Simulation summary

At the HSE level, ordered InP0.4As0.6 in Cm, no. 8 (at 6 GPa) (remark: without LO-TO splitting) shows a maximum zone-center phonon frequency (no LO-TO splitting) of 358 cm^-1.
According to r²SCAN, InGa3As2Sb2 in R3m, no. 160 (-3% biaxial strain in the (11-20) plane) (remark: without LO-TO splitting) has a maximum zone-center phonon frequency (no LO-TO splitting) of 269 cm^-1.